Compound & Space group & Case & Theory & Remark & Result & measured \\
\hline
Ba3Ca & - & (110) film, about 14 Å thick, with Eu for the outermost Ba & hybrid DFT (HSE06) & - & max. atomic spin moment ms 7.272 μ_B & - \\
Rb₂VCl₃F (100) surface & Immm, No. 71 & 10.5-Å-thick slab & r2SCAN+D3(BJ)-ATM & not the ground state & max. atomic spin moment ms 2.385 μ_B & - \\
MnBiS₂Br (100) surface & C2/m, No. 12 & 12.5-Å-thick slab & DFT (r2SCAN) & not the ground state & max. atomic spin moment ms 4.495 μ_B & - \\
AuCoF6 & P-1 & sheet, 2 layers & DFT (r2SCAN) & - & max. atomic spin moment ms 3.010 μ_B & - \\
La3Cu2BiO8 & P4mm & - & DFT (PBEsol) & - & max. atomic spin moment ms 0.000 μ_B & - \\
Fr2CoF6 & Fm-3m & - & DFT (r2SCAN) & - & max. atomic spin moment ms 3.447 μ_B & - \\
BaH₂Ni₃V₂O₁₀ & R3̄m, No. 166 & - & DFT (r2SCAN) & not the ground state & max. atomic spin moment ms 1.649 μ_B & - \\
GdCuOSe & P4/nmm, No. 129 & - & LDA+U+SOC & - & max. atomic spin moment ms 6.813 μ_B; maximum absolute site-resolved orbital moment m_orb 0.014 μ_B & - \\
In₈Al₁₅GeAs₂₀Sb₄ & P3m1, No. 156 & - & DFT (r2SCAN) & doubtful: the moment doesn't fit the electron count, so bands are partly filled on this k-mesh & max. atomic spin moment ms 0.098 μ_B & - \\
BaCoF6 & R-3m & (11-20) surface, 10.9 Å film & DFT (r2SCAN) & - & max. atomic spin moment ms 3.470 μ_B & - \\
Cs₂PdH₂ & Pnnm, No. 58 & point defect V_{H} (q = 0), 30-atom simulation cell & hybrid DFT (HSE06) & doubtful: the result may have an error that comes from the set-up or the analysis & max. atomic spin moment ms 0.181 μ_B & - \\
TlCrVI₆ (112̄0) surface & P312, No. 149 & 3.5-Å-thick slab & HISS & - & max. atomic spin moment ms 3.763 μ_B & - \\
PbMn₂Br₆ & C2/m, No. 12 & 2D form, layer count 2 & r2SCAN+D3(BJ) & - & max. atomic spin moment ms 4.617 μ_B & - \\
NaCrSe₂ & R3m, No. 160 & - & r2SCAN+SOC & - & max. atomic spin moment ms 3.171 μ_B; maximum absolute site-resolved orbital moment m_orb 0.003 μ_B & NaCrSe2 (R-3m): ordered moment 2.36 μB (for Cr, powder neutron diffraction) \\
AgTl₂CrCl₆ & C2/m, No. 12 & - & DFT (PBEsol) & - & max. atomic spin moment ms 2.742 μ_B & - \\
sudovikovite (platinum diselenide) & - & point defect Re_{Pt}, site fraction 1/9 & r2SCAN+rVV10 & doubtful & max. atomic spin moment ms 1.943 μ_B & - \\